Calculated properties

* NaLiSiH6 (F-43m): DFT (r2SCAN) (remark: without LO-TO splitting) top zone-centre optical mode 1987 cm^-1
* GeBi2Se2Te2 (R-3m): DFT (PBEsol) crystallographic density D_x 7.810 g/cc, average distance from each atom to its closest neighbor 2.896 angstrom, lattice parameter along the a axis 4.124 angstrom, c-axis lattice parameter 39.13 angstrom, mean bond length between the Bi site and its 6 nearest neighbours 3.165 angstrom
* VTi2HfO8 (Pmmm): DFT (r2SCAN) largest single-site spin moment (m_max) 0.870 μ_B
* NbHf2N3 (P-3m1): SevenNet-l3i5 (machine-learned potential) volume per atom 12 Å^3/atom
* PdPt3Si4 (Pmc21): LAK mean density of states in a window of roughly ±0.4 eV centred on E_F 0.230 states/eV per atom
* Zn4MgO5 (I-4m2), under 5 GPa: DFT (r2SCAN) hole conductivity effective mass (directional harmonic mean) 0.799 m_e
* AgLi2 (P6/mmm), using the Li2Pd cell parameters: PET-OMat-S (machine-learned potential) wavenumber of the lowest-lying optical phonon at the Brillouin zone centre (negative if imaginary) -75.30 cm^-1
* 1T-TiSe2 (P-3m1), +2% isotropic strain within the (0001) plane: PBE+D3(BJ) (remark: without LO-TO splitting) top zone-centre optical mode 298 cm^-1
* Ga2AlSb3 (I-4m2): PW91 elastic stiffness constant C44 35.84 GPa, Poisson's ratio ν_H in the Hill approximation 0.241, Vickers hardness (empirical model) 4.362 GPa, v_L (polycrystal) 4.161 km s⁻¹, polycrystalline transverse sound velocity 2.429 km s⁻¹, θ_D from the mean sound velocity 258.0 K
* CrPS4 (C2/m), -2.25% biaxial strain in the (001) plane: rev-vdW-DF2 maximum first-shell Cr–neighbour separation r_max 2.405 angstrom, lattice strain perpendicular to the (001) planes 2.093 %
* cubic VN, using the VC cell parameters: DFT (PBE) bulk modulus B 283 GPa [expt.: VN (B1, Fm-3m): bulk modulus 268 GPa (film on MgO substrate, may not reflect bulk value)]
* Mo2S3Se (P3m1), +1.5% [1-100] uniaxial strain: DFT (LDA) calculated E_g^dir 1.264 eV
* Zn2Mg (C2/c): DFT (PBE) minimum distance from Zn to any other atom 2.791 angstrom
* WTaO4 (Cmmm): revTPSS calculated E_gap 0.0 eV
* GaAuFe2 (P4/mmm): DFT (PBEsol) magnetic moment 1.2 μ_B/atom
* YCu (Pm-3m): LAK mean density of states in a window of roughly ±0.2 eV centred on E_F 0.581 states/eV per atom, average Fermi velocity 6.122 10⁵ m/s
* zincblende AlAs, -1.5% [111] uniaxial strain: RPBE (remark: doubtful: the result may have an error that comes from the set-up or the analysis) CBM effective mass 0.32 m_e [expt.: unstrained AlAs (F-43m): electron mass 0.35 m_e (density-of-states, approximate)]
* SrGa2 (P6/mmm): DFT (PBEsol) volume per atom 25 Å^3/atom
* Sc3In2N5 (R-3m): CHGNet 0.3.0 (machine-learned potential) volume per atom 12 Å^3/atom
* Zn10SSe8Te (Cm), -3% biaxial strain in the (001) plane: PET-MAD-S 1.6 (machine-learned potential) strain energy per atom 15.78 meV per atom, mean biaxial stress (tension positive) -3.755 GPa
* Nb2CN (P4/nmm), -2.4% [001] uniaxial strain: DFT (r2SCAN) (remark: doubtful) strain energy per atom 13.56 meV per atom
* Sn2CO6 (C222): DFT (r2SCAN) enthalpy of formation -1.2 eV/atom
* α-SnO (P4/nmm), started as P4/nmm: MACE-MPA-0 (machine-learned potential) (remark: doubtful: it includes the strain energy of another functional's geometry) total energy referenced to form 1 of the Cmce (formerly Cmca) structure -109.2 meV per atom
* vacancy-ordered double perovskite SnRb2Br6 (Fm-3m), under 1 GPa: DFT (LDA) volume per atom 30 Å^3/atom